Computed values

crystal  symmetry  system  functional  remark  result
alpha-cristobalite SiO₂ (101) surface carrying 4.9 × 10¹⁴ single silanols/cm²  -  band of the antisymmetric C-H stretch of CH3 bonded to Si (6 modes per cell) at the reacting site before the step O-SiMe3* + MgCp2 → O-Mg(C5H5)* + Si(C5H5)Me3 (earlier: SiMe3(NMe2) binds at O-H and loses NMe2 as HNMe2), 1.6 nm² cell  rev-vdW-DF2  such values missed their lab check in r2SCAN+rVV10  harmonic wavenumber (intensity-weighted mean) 3010 cm-1
MgO  Fm3̄m, no. 225  Li(Mg)–N(O) center, charge -1, spin 1/2, about C4v symmetry, nucleus: Mg with 5 O at 2.06 to 2.11 Å and 1 N at 2.14 Å, 2.14 Å from the atom with the most spin  PBEsol on HSE06 geometries  -  quadrupole coupling eQVzz/h of ²⁵Mg 1.27 MHz; net spin on the atom (in its Voronoi cell) 0.044 electrons
O vacancy in amorphous In–W–Zn–O with a cation ratio In:W:Zn of 3:1:2  -  mean over sites  r2SCAN meta-GGA  a learned potential made the glass; probably too shallow; leaves out levels buried in the valence band, so may be too shallow; some of its traps are shallow in r2SCAN, and may ionise in a larger cell  filled Kohn-Sham defect level relative to the conduction band minimum (charge 0) -1.11 eV
Al diffusion along the (21-31) twin boundary in hcp Ru  -  -  r2SCAN meta-GGA  this method missed its lab check  segregation energy from its most stable site in bulk Ru (negative if bound) -0.59 eV
titanium-doped Hf₀.₅Zr₀.₅O₂, monoclinic P21/c polymorph, 12.5% cation-site doping  -  clamped to the polar phase's (001) plane at 0% biaxial strain, in its own lowest orientation, one quasi-random Hf14Zr14Ti4O64 cell  r²SCAN+rVV10  not checked against measurements  energy relative to the polar Pca21 film -37.6 meV per formula unit
TiN  Fm3̄m, no. 225  open step along [112̄] on the Ti-terminated (111) surface, unreconstructed, one layer high  GGA-PBEsol  the same calculation in r2SCAN+rVV10 missed its lab check; the unreconstructed terrace may be unstable against steps  step formation energy per length (extrapolated to an isolated step from terraces 4.5 to 13.4 Å wide) -190.7 meV/Å
CH₃CCH₂_ads → CH₃CCH_ads + H_ads on aluminum-terminated NiAl(100)  -  -  optB88-vdW//rev-vdW-DF2  not checked against measurements  reaction energy (each species adsorbed separately) -0.43 eV
dimerized Si(100)-(2×1) slab with one Si–NH₂ and one Si–H bond per dimer (all Si–NH₂ on the same side of the row)  -  band of the Hf-N stretch of NH bonded to Hf and Si (one mode per cell) at the reacting site after the step N-H* + Hf(NEtMe)4 → N-Hf(NEtMe)3* + HNEtMe, 1.2 nm² cell  rev-vdW-DF2  the product may have lower forms  mean length of the stretching bonds 2.125 Å
dissociation of adsorbed HCHO into adsorbed CH₂ and O on C₆H₆-precovered Mo(110) (1.7 C₆H₆ per nm²)  -  1.75 nm² cell  optB88-vdW//rev-vdW-DF2  the same calculation in rev-vdW-DF2 missed its lab check on clean surfaces' barriers; any barrier to entering the layer is left out  energy of the transition state relative to the gas-phase reactant -1.91 eV
adsorbate-free CoSi₂(111) cut to expose an intact Si-Co-Si sandwich layer  -  Cl atom (bonded to W) of intact adsorbed WOCl4, coverage 0.91 per nm²  r²SCAN ΔSCF on r²SCAN+rVV10 geometries  its lab check passed, but had no case like this; partly dissociated, with a bond stretched by over 18%; at best metastable, as a reacted form is lower; a charge-transfer final state, so the main line may lie higher  core-level Cl 2p3/2 binding energy (from the Fermi level, calibrated to one measured line) 198.03 eV
bixbyite In2O3  Ia-3  Os on In's site, on the In site with 6 O neighbours at a mean 2.18 Å, net spin 2 μB at charge +3 and 3 μB at charge +2, in a metastable form at charge +3  r²SCAN + one-dimensional multiphonon theory with HSE06 coupling  one charge would lose its carrier to a band; from an extrapolated curve; other routes probably dominate; such values missed their lab check badly, and real capture can be far faster  direct multiphonon capture cross-section at 300 K (electron capture at charge +3) 3.9e-18 cm²
pristine β-Si₃N₄(0001)  -  Zr atom (bonded to 4 N, and to 3 N of the surface) of intact adsorbed Zr(NEtMe)4, coverage 0.67 per nm²  PBEsol ΔSCF on r²SCAN+rVV10 geometries  not checked against measurements; the surface is metastable, as it has a lower form; partly dissociated, with a bond stretched by over 18%; less sure for a transition metal in a compound  core-level Zr 3d5/2 binding-energy shift (relative to Zr bonded to 4 N in gaseous Zr(NEtMe)4) 1.87 eV